Simulation summary

At the rev-vdW-DF2 level, an ordered monolayer of the alkene C9H10 (Si-H* + R-CH=CH2 → Si-CH2CH2R*, R = benzyl) on Si(111), with one H on each top Si atom (5.21 molecules per nm², 2 per cell) (remark: this kind of calculation missed its lab check) shows a d<sub>SAM</sub> (top uncoated-surface atom to top adsorbate atom, excl. H) of 8.1 angstrom.

At the DFT (r2SCAN) level, beryllium (Be) (P6<sub>3</sub>/mmc, No. 194) (in shear on (0001) along [2-1-10], other stresses relaxed) shows a stiffness of the softest long-wavelength acoustic mode at a shear strain of 15.8% of 23.4 GPa.

According to r2SCAN on HSE06 geometries, the fluorine–hydrogen complex (F<sub>O</sub>–H<sub>i</sub>) in hexagonal germanium dioxide (charge +1, spin 1/2, about C1 symmetry, nucleus: O with 2 Ge at 1.77 to 1.78 Å, 2.42 Å from the atom with the most spin) (remark: this charge is never the stable one; the sign means little, as η is near 1) has a ¹⁷O NQCC of 6.38 MHz.

At the LAK on r2SCAN geometries level, an In atom (bonded to 5 O; 3.54 Å from the defect) at interstitial H (charge -1; as H on metal; nearest metals In at 1.7 Å, In at 2.0 Å, In at 3.0 Å, In at 3.3 Å and In at 3.4 Å) in amorphous indium gallium oxide with an atomic In:Ga ratio of 3:1 (remark: such values missed their lab check, which had only other elements; a learned potential made the glass; usually not the lowest form at this charge) shows a C_Q(¹¹⁵In) of -89 MHz.

At the ωB97M-V//r2SCAN+rVV10 level, the reaction AsH2C(CH3)3(g) + CH3* → AsHC(CH3)3* + CH4(g) (exchange with a surface group; the molecule's H atom bonds to the surface group's C atom, and the rest of the molecule stays on the surface) at a surface Ga atom on otherwise adsorbate-free GaAs(110) surface (a neighbouring As bears H, 1.35 nm² cell) (remark: not checked against measurements) shows an activation energy from the adsorbed state of 1.48 eV, an apparent barrier referenced to separated reactants of 0.34 eV and a barrier for the back reaction of the adsorbed products of 1.48 eV.

At the DFT (r2SCAN) level, Ge on Si's site near the interface of SiO2 on Si0.75Ge0.25(110) strained to Si (5.0 Å into the amorphous SiO2 from interface 1, at a site bonded to 4 O) (remark: one site in one model; shallow levels aren't counted) shows a thermodynamically stable charge state for all Fermi levels in the Si<sub>0.75</sub>Ge<sub>0.25</sub> gap of 0.00 e.

At the DFT (r2SCAN) level, tungsten in an interstitial position in baddeleyite-type hafnium oxide (charge 0) (remark: the ground state's spin is unsure) shows a Hf Bader charge (one atom, 3.0 Å from the defect center) of 2.53 e, an O Bader charge (one atom, 3.0 Å from the defect center) of -1.35 e, a Hf Bader charge (one atom, 3.2 Å from the defect center) of 2.63 e, a Hf Bader charge (one atom, 3.3 Å from the defect center) of 2.65 e and an O Bader charge (one atom, 3.3 Å from the defect center) of -1.35 e.

According to DD-r2SCAN, the sulfur–nitrogen complex (S<sub>N</sub>–N<sub>i</sub>) in gallium nitride (GaN) (in its lowest form at each charge) (remark: the pair may not be bound; not checked against measurements) has a relaxation volume (charge state +1, electron reservoir at the VBM) of 20.6 Å³, a relaxation volume at charge +1, Fermi level at the bottom of the conduction band of 26.6 Å³, a strain derivative of the defect formation energy, dE_f/dε, for biaxial tension in the (001) plane, q = +1, E<sub>F</sub> at the VBM of -440 meV/%, a strain sensitivity of the defect formation energy under [100] uniaxial tensile stress, signed minimum over orientations (q = +1, Fermi level at VBM) of -221 meV/% and a max ∂E<sub>form</sub>/∂ε for [100] uniaxial stress, tension positive, maximum taken over orientations, charge state q = +1, ε<sub>F</sub> = VBM of -67 meV/%.